Computed values

chromium(II) iodide (CrI₂) in P2₁, No. 4, +3% biaxial strain in the (010) plane
functional: HSE
calculated band gap: 2.36 eV